DFT results

Formula  Symmetry  System  Theory  Remark  Result  experimental value
ordered Hg0.4Mg0.6S0.2Te0.6Se0.2  Pm  -  r2SCAN  -  heat of formation -0.78 eV atom⁻¹  -
Cu2 Ni3 Ru2  R3m  Ag_Cu (next to 6 Cu and 6 Ni), Ag doping level: 25%  r2SCAN+rVV10  doubtful  M_tot per cell 4.149 μ_B  -
UPb2  Cmmm  (100) surface, 6.7 Å film  SevenNet-0 (machine-learned potential)  -  E_surf 0.37 J/m²  -
As1 Te3 Y4  Cmmm  -  LDA  -  density of states within about 0.4 eV of the Fermi energy 0.466 states/eV per atom  -
Na2 Pt1 Se2(100) surface  Cmc21  slab thickness = 5.6 Å  r2SCAN  -  nearest-neighbor distance averaged over all atoms 2.605 Å; film thickness (nucleus to nucleus) 4.043 Å; minimum atomic pair distance r_min 2.358 Å  -
orthorhombic WP2  -  Li_W, 1 of 12 replaced  N12  -  density of states within about 0.4 eV of the Fermi energy 0.236 states/eV per atom  -
F6 Ga1 Li1 Tl2(11-20) surface  P-3m1  slab thickness = 8.8 Å  LDA  -  calculated smallest direct gap 4.842 eV  -
Ni1 Ti2  I4/mcm  N_i (q = 0), 24-site supercell  PBEsol  -  density of states within about 0.4 eV of the Fermi energy 1.304 states/eV per atom  -
TaFeB4  P6/mmm  (11-20) surface, 7.7 Å film  HSE06  -  DOS spin polarization near E_F -10.61 %; max. atomic spin moment m_s 2.526 μ_B  -
ordered Sn0.2Ge0.6Si0.2  Cm  -  r2SCAN  doubtful: a label or description may not fit the structure that was computed  unit-cell parameter a 7.106 Å; length of lattice vector b 4.107 Å; cell length c 16.96 Å  -
Al2 Cu4 Sc1 Ti1  P4/mmm  Sc_Cu (q = 0), 32-site supercell  HSEsol  -  density of states within about 0.4 eV of the Fermi energy 0.319 states/eV per atom  -
Ga2PbBr6  R3  neutral Br vacancy (site 2 of 2), 36-atom cell, from the pure elements  LDA  doubtful: it includes the strain energy of another functional's geometry  defect formation energy 3.14 eV  -
ordered Zr0.5Ti0.5Te2  P2/m  Na_Ti, 1 of 4 replaced  r2SCAN+D3(BJ)  -  density of states within about 0.4 eV of the Fermi energy 0.381 states/eV per atom  -
V8Al  I4/mmm  -  OFR2  -  calculated band gap 0.00 eV  -
ordered LaZn2Ga0.5Al1.5  P-4m2  V_Al (q = 0) (5-fold site), 30-atom simulation cell, with respect to the elemental phases  HSE06  doubtful: it includes the strain energy of another functional's geometry  defect formation energy 1.56 eV  -
Ag1 Al4 Cu1 Ni6  I4/mmm  -  r2SCAN  -  calculated density 7.324 g cm⁻³; nearest-neighbor distance averaged over all atoms 2.457 Å; unit-cell parameter a 4.001 Å; cell length c 17.89 Å; average bond length from Cu to its 14 closest atoms 2.714 Å; average bond length from Ag to its 14 closest atoms 2.716 Å  -
ordered WSe0.5Te1.5  -  nanosheet  PBEsol  doubtful  workfunction 4.29 eV  -
Co1 Ru5(10-10) surface  R32  slab thickness = 8.0 Å  HSE06  -  total magnetic moment per atom 0.84 μ_B/atom  -
NiAs-type PtSn  P63/mmc  W_Pt, 1 of 16 replaced  PBEsol  doubtful  substitutional energy 3.21 eV  -
Ba2 Ca1 Mn1 O6  Fm-3m  Ru_Mn, 1 of 4 replaced  HSEsol  -  M_tot per cell 6.483 μ_B; max. atomic spin moment m_s 2.253 μ_B  -
Y4RuIr  C2/c  neutral Ru vacancy, 24-atom cell, from the pure elements  PBEsol  -  defect formation energy 1.74 eV  -
Hf1 Mn1 Pd6  P4/mmm  Pd_Mn (q = 0), 32-site supercell  r2SCAN  -  average displacement of first-nearest-neighbor atoms away from the defect site 0.009 Å; maximum atomic displacement in the host lattice 0.011 Å  -
Co1 Mn3 Si1  P213  -  r2SCAN  doubtful; without LO-TO splitting  top zone-centre optical mode 339 cm⁻¹  -
GeSi3  I-42d  (110) surface, 15.5 Å film, hydrogen-capped  r2SCAN  -  IP 4.66 eV  -
Co5 Mo3  Cmmm  -  r2SCAN  -  calculated density 10.07 g cm⁻³; nearest-neighbor distance averaged over all atoms 2.517 Å; unit-cell parameter a 7.284 Å; length of lattice vector b 7.336 Å; cell length c 3.594 Å; average bond length from Mo to its 12 closest atoms 2.582 Å  -
Sc2V2GeSi  P4mm  neutral Sc-on-V antisite, 24-atom cell, from the pure elements  PBEsol  -  defect formation energy 0.37 eV  -
Co5 Pd3  I4/mmm  V_Co (q = 0) (next to 8 Co and 4 Pd), 32-site supercell  PBEsol+DMFT  -  largest paramagnetic-state d-shell local moment at long times 1.685 μ_B; maximum instantaneous local moment of a d shell 1.911 μ_B  -
chalcopyrite CuInS2  I-42d  V substituting for In, 1 in 8  r2SCAN0  -  calculated width of the largest electronic gap close to E_F 2.604 eV; calculated energy of the lowest unoccupied state relative to the highest occupied state 2.604 eV; M_tot per cell 2 μ_B; max. atomic spin moment m_s 1.858 μ_B  undoped CuInS2 (I-42d): band gap 1.56 eV
Ge2 La1 Ni4(101) surface  I4/mcm  slab thickness = 13.1 Å  PBEsol  -  workfunction 3.79 eV  -
Ge1 S5 Sc6(010) surface  C2/m  slab thickness = 5.5 Å  r2SCAN  -  workfunction 2.72 eV  -
Fe2Pt3Al  Cmmm  (010) surface, 11.7 Å film  PBEsol  -  total magnetic moment per atom 1.09 μ_B/atom  -
MnIr5  Cmmm  (010) surface, 22.7 Å film  PBEsol  -  nearest-neighbor distance averaged over all atoms 2.630 Å; film thickness (nucleus to nucleus) 20.59 Å; minimum atomic pair distance r_min 2.560 Å  -